When the (001) surface of Fe<sub>6</sub>CoSi (P4/mmm) (2 Fe termination above FeCo) is calculated with r2SCAN meta-GGA, the work function is 3.81 eV. We ran r2SCAN+rVV10 on a self-trapped electron in Ba<sub>2</sub>AsSe<sub>3</sub>Br (Pnma) and found that its trapping energy is 0.08 eV, its level below conduction band is 0.49 eV and its distortion energy is 0.41 eV. When antisite zinc on the copper sublattice (Zn<sub>Cu</sub>) in stannite copper zinc germanium selenide (I-42m) (growth conditions giving the lowest defect formation energy) is calculated with r2SCAN with HSE06 band edges, the formation energy with Fermi level at valence band top (charge +1) is -0.07 eV and the formation energy with Fermi level at valence band top (charge 0) is 0.73 eV. We ran r2SCAN+rVV10 on BaCaNiGa (R3m) and found that its formation energy is -0.26 eV/atom.